{"compound": "rutile TiO2", "space_group": "P42/mnm", "system": "Pd on Ti's site, charge +1, spin 1/2, about C1 symmetry, nucleus: Ti with 6 O at 1.89 to 2.04 Å, 4.57 Å from the atom with the most spin", "method": "HSE", "remark": "hardly checked against measurements for such a metal; a lower, rearranged state exists", "⁴⁷Ti isotropic hyperfine coupling constant [MHz]": -0.37, "⁴⁷Ti anisotropic hyperfine coupling b (A∥ = a + 2b) [MHz]": -0.14}